{"compound": "corundum (aluminum oxide)", "system": "complex formed by an aluminum monovacancy and interstitial hydrogen, in its lowest form at each charge", "method": "DFT-r2SCAN", "remark": "not checked against measurements", "relaxation volume ΔV_rel of the -2 charge state, Fermi energy at the valence band edge [Å3]": 4.1, "Ω_rel for q = -2 with E_F at the conduction-band minimum [Å3]": -11.8, "biaxial strain coefficient of the formation energy ((001) plane, tensile strain positive) in charge state -2, Fermi energy at the valence-band maximum [meV/%]": -229, "strain derivative of the defect formation energy for uniaxial stress along [100] (tensile strain positive), charge state -2, E_F at the VBM, minimum over defect orientations [meV/%]": -99, "max. dE_f/dε over orientations (uniaxial stress ∥ [100], tensile ε > 0, q = -2, E_F = E_VBM) [meV/%]": -52}